Simulation summary

Calculations on H at an interstitial site (H_i) in ZnPdNd (#189) with DFT (r2SCAN) (remark: 4f moments left out) yield a single-atom hydrogen binding energy in the host of 0.14 eV, an effective volume of one added hydrogen atom of 4.3 Å^3 and a net spin moment change of the simulation cell after inserting one hydrogen atom of 0.00 Bohr magnetons.